Computed values

compound	case	theory	remark	work function with the adsorbate [eV]
Mo(110), with half a layer of O in threefold hollows (2×1)	intact adsorbed H2S, coverage 0.89 per nm²	r2SCAN on r2SCAN+rVV10 geometries	at best metastable, as a reacted form is lower	4.52
Ru(0001) surface with a 1/4 ML p(2×2) oxygen adlayer in hcp hollow sites	adsorbed product of the step MoO2Cl2 → MoO2Cl* + Cl*, adsorbate coverage of 0.99 per nm²	r2SCAN on r2SCAN+rVV10 geometries	the product may have lower forms	5.61